Crystal	Space group	Case	Functional	Electron affinity [eV]
barium zinc antimonide (BaZn<sub>2</sub>Sb<sub>2</sub>)	P-3m1, no. 164	(10-11) surface plane, 10.5 Å slab	DFT-HSE06	3.11
manganese nickel sulfide (MnNi<sub>2</sub>S<sub>6</sub>)	C2/m, no. 12	free-standing 2D crystal, 2-layer slab	r²SCAN+rVV10	5.63
Sr<sub>4</sub>SbTe<sub>2</sub>Cl	I4/mmm, no. 139	(100) surface plane, 6.5 Å slab	DFT-r2SCAN	2.22
Sr<sub>2</sub>AsI	R-3m, no. 166	(11-20) surface plane, 4.6 Å slab	DFT-HSE06	2.11